1. In₃GaP₂Sb₂ in Amm2: DFT (PBEsol) Voigt–Reuss–Hill shear modulus 26.76 GPa, Young's modulus (Voigt–Reuss–Hill average) 68.99 GPa, max. Γ phonon freq. (computed cell) 300.8 cm⁻¹, Voigt-Reuss-Hill Poisson ratio ν_VRH 0.289, empirically predicted hardness HV 4.041 GPa, polycrystalline P-wave velocity 4.136 km/s
2. Fe₂Al in P-3m1: MEAM (force field) Voigt–Reuss–Hill shear modulus 58.61 GPa, Young's modulus (Voigt–Reuss–Hill average) 153.7 GPa, elastic constant C11 232.4 GPa, elastic constant C12 74.74 GPa, elastic constant C13 76.38 GPa, elastic constant C33 308.4 GPa